DFT results

stannite-type Cu2HgSnSe4 | r2SCAN meta-GGA | highest Γ-point phonon frequency of the simulation cell: 228.8 cm-1
Sr2WO5 (No. 15), ε_biax = +2.4% in the (001) plane, all other strains zero | DFT (PBEsol) | highest Γ-point phonon frequency of the simulation cell: 905.3 cm-1 | strain energy per atom: 7.000 meV per atom | mean in-plane stress (negative in compression): 3.448 GPa
Cs2NaAsBr2Cl4 (No. 139) | HSE06 hybrid DFT | highest Γ-point phonon frequency of the simulation cell: 254.8 cm-1 | hole effective mass (harmonic mean over directions): 2.186 m₀
K2AgSb (No. 63) | r2SCAN meta-GGA | highest Γ-point phonon frequency of the simulation cell: 191.0 cm-1